First-principles data

CoMn2Cr2O8 (cobalt manganese chromium oxide) in #44 by DFT (r2SCAN) → net magnetic moment 0.69 μB per atom
CrO2·H2O in #1 by DFT (r2SCAN) → net magnetic moment 0.00 μB per atom
CsAuBiAs in C2221 by r²SCAN+rVV10 → net magnetic moment 0.00 μB per atom
TlTaO3 (thallium tantalum oxide) in #46 by DFT (r2SCAN) → net magnetic moment 0.00 μB per atom
Li2ZnCl4 (lithium zinc chloride) in #227 by DFT (r2SCAN) → net magnetic moment 0.00 μB per atom
Tl3U4O12 (thallium uranium oxide) in #229 by DFT (r2SCAN) → net magnetic moment 0.00 μB per atom
BaCuMn2O6 in C2/m by DFT (PBE) → net magnetic moment 0.00 μB per atom
Sc3RhN (scandium rhodium nitride) in #129 by DFT (r2SCAN) → net magnetic moment 0.00 μB per atom
KLiS (potassium lithium sulfide) in #194 by DFT (r2SCAN) → net magnetic moment 0.00 μB per atom
NaHS in #11 by r²SCAN+rVV10 → net magnetic moment 0.00 μB per atom
KGa3 in I-4m2 by DFT (PBE) → net magnetic moment 0.00 μB per atom
CdF3 (cadmium fluoride) in #204 by DFT (PBE) → net magnetic moment 0.00 μB per atom
Sr2NaIO6 in #14 by DFT (PBE) → net magnetic moment 0.00 μB per atom
USi (uranium silicide) in #63 by DFT (r2SCAN) → net magnetic moment 0.00 μB per atom
KYSiSe4 in C2/m by r²SCAN+rVV10 → net magnetic moment 0.00 μB per atom
NaCu4GaO4 (sodium copper gallium oxide) in #88 by DFT (r2SCAN) → net magnetic moment 0.00 μB per atom
stannite-type ZnCu2SiTe4 by HSEsol → net magnetic moment 0.00 μB per atom
LaInO3 in Cmcm by DFT (r2SCAN) → net magnetic moment 0.00 μB per atom
Hf4Nb2BeP (hafnium niobium beryllium phosphide) in #5 by DFT (r2SCAN) → net magnetic moment 0.00 μB per atom
Mn4MgCuGe2O12 in #1 by DFT (r2SCAN) (remark: the magnetic order is undecided) → net magnetic moment 0.00 μB per atom
CoPtO3 (cobalt platinum oxide) in #161 by r²SCAN+U → net magnetic moment 0.00 μB per atom
CaTaN2 (calcium tantalum nitride) in #194 by DFT (r2SCAN) → net magnetic moment 0.15 μB per atom
CsCuCl2 (cesium copper chloride) in #63 by DFT (r2SCAN) → net magnetic moment 0.00 μB per atom
WB2PSe3 in #164 by r²SCAN+rVV10 → net magnetic moment 0.00 μB per atom
YGaO2 (yttrium gallium oxide) in #160 by r²SCANh → net magnetic moment 0.00 μB per atom
Cs3PdPb5Te (cesium palladium lead telluride) in #11 by r²SCAN+rVV10 → net magnetic moment 0.00 μB per atom
Mg2AlF7 (magnesium aluminum fluoride) in #8 by hybrid DFT (HSE06) → net magnetic moment 0.00 μB per atom
BeSiP2 in #122 by r²SCAN+rVV10 → net magnetic moment 0.00 μB per atom
MoSeO5 in Cm by r²SCAN+U → net magnetic moment 0.00 μB per atom
CoVMoO6 in P42nm by r²SCAN+rVV10 → net magnetic moment 0.22 μB per atom
Cu2SiS3 in #36 by r²SCAN+rVV10 → net magnetic moment 0.00 μB per atom
Sr2ZrReO6 (strontium zirconium rhenium oxide) in #26 by DFT (r2SCAN) → net magnetic moment 0.00 μB per atom